Formula, Space group, Functional, Result
HfZr2O6, P42/mnm, HSE06, calculated band gap E_g 5.4 eV
Hf3C2Sb2, R-3m, r²SCAN, mean atomic volume 19 Å^3/atom
Ba2AgO3, Immm, r2SCAN+rVV10, formation energy per atom -2.1 eV per atom
ScAlSe3, Pnma, r2SCAN+rVV10, calculated density 4.01 g/cm3; ΔE vs. competing phases 18 meV/atom; cohesive energy of the solid 4.68 eV per atom